Simulation summary

r2SCAN+rVV10 run on La3MgO [Pm-3m] finished: incompressibility = 60 GPa
r2SCAN run on Th9In2As8 [R-3m] finished: incompressibility = 100 GPa